Computed values

1. O-deficient site (V_O) with added F close to the a-Al2O3/a-InGaZnO4 interface, 0.2 Å into the amorphous InGaZnO4 from interface 1: r²SCAN (remark: one site in one model; a lower structure may be missing; not checked against measurements) F binding energy with EF at the valence band edge of a-InGaZnO4 (free-atom reference, positive = bound) 3.85 eV, fluorine binding energy (positive when bound, relative to the free atom) for a midgap Fermi level in amorphous InGaZnO4 4.60 eV, energy required to remove the F atom to a free atom, with the Fermi level at the CBM of amorphous InGaZnO4 5.36 eV
2. Ga dangling bond (backed by two As and one O) with added F near the interface of Al2O3 on cation-terminated In0.5Ga0.5As(001), 0.4 Å into the In0.5Ga0.5As from interface 1, the upper cation-terminated (001) face of In0.5Ga0.5As against Al2O3: r²SCAN (remark: one site in one model; the site was built around H, so may be tight; a lower structure may be missing; not checked against measurements) E_bind of F (isolated-atom reference, positive = stable against loss of the atom), same charge 0 with and without the atom 5.41 eV, F binding energy Eb (free-atom reference, EF at the In0.5Ga0.5As VBM, positive = bound) 4.85 eV, binding energy relative to an isolated F atom with the Fermi level at midgap of In0.5Ga0.5As (positive = bound) 4.95 eV, F removal energy referenced to the free atom at EF = Ev + Eg of In0.5Ga0.5As (positive if bound) 5.05 eV
3. an O vacancy with added F near the interface of amorphous HfO2 on amorphous InGaZn4O7, 6.7 Å into the amorphous InGaZn4O7 from interface 1: HISS (remark: one site in one model; not checked against measurements) E_bind of F (isolated-atom reference, positive = stable against loss of the atom), same charge +1 with and without the atom 6.22 eV
4. Si dangling bond (backed by three O) with added F near the interface of SiO2 on Si(001) (model 4), 3.8 Å into the amorphous SiO2 from interface 1: r²SCAN (remark: one site in one model; the site was built around H, so may be tight; a lower structure may be missing; not checked against measurements) E_bind of F (isolated-atom reference, positive = stable against loss of the atom), same charge 0 with and without the atom 7.06 eV, dissociation energy to release a free F atom with the Fermi level at the VBM of Si (positive if bound) 6.21 eV, binding energy relative to an isolated F atom with the Fermi level at Si midgap (positive = bound) 6.59 eV, F detachment energy to a free atom (electron chemical potential at the Si conduction band bottom, positive if bound) 6.97 eV
5. V_O with added F near the a-SiO2/a-InGaZnO4 interface (model 2), 3.4 Å into the amorphous InGaZnO4 from interface 2: HISS (remark: one site in one model; not checked against measurements) E_bind of F (isolated-atom reference, positive = stable against loss of the atom), same charge +1 with and without the atom 6.00 eV, energy required to remove the F atom to a free atom, with the Fermi level at the CBM of amorphous InGaZnO4 5.13 eV
6. O-deficient site (V_O) with added F close to the a-HfO2/a-InGaZnO4 interface, 2.4 Å into the amorphous InGaZnO4 from interface 1: HISS (remark: one site in one model; includes a wider rearrangement of the stack; a lower structure may be missing; not checked against measurements) F binding energy with EF at the valence band edge of a-InGaZnO4 (free-atom reference, positive = bound) 1.21 eV, fluorine binding energy (positive when bound, relative to the free atom) for a midgap Fermi level in amorphous InGaZnO4 2.99 eV, energy required to remove the F atom to a free atom, with the Fermi level at the CBM of amorphous InGaZnO4 4.76 eV
7. an O vacancy with added F near the interface of amorphous Al2O3 on amorphous InGaZn4O7, 0.7 Å into the amorphous Al2O3 from interface 1: HSE06 (remark: one site in one model; includes a wider rearrangement of the stack; a lower structure may be missing; not checked against measurements) F binding energy with EF at the valence band edge of a-InGaZn4O7 (free-atom reference, positive = bound) 2.80 eV, fluorine binding energy (positive when bound, relative to the free atom) for a midgap Fermi level in amorphous InGaZn4O7 4.03 eV, energy required to remove the F atom to a free atom, with the Fermi level at the CBM of amorphous InGaZn4O7 5.27 eV
8. a Ge dangling bond (backed by three O) with added F near the interface of nitrided GeO2 on Ge(001), 5.1 Å into the amorphous GeO2 from interface 1: HSE06 (remark: one site in one model; the site was built around H, so may be tight; a lower structure may be missing; not checked against measurements) E_bind of F (isolated-atom reference, positive = stable against loss of the atom), same charge 0 with and without the atom 5.27 eV, F detachment energy to a free atom (electron chemical potential at the Ge conduction band bottom, positive if bound) 5.03 eV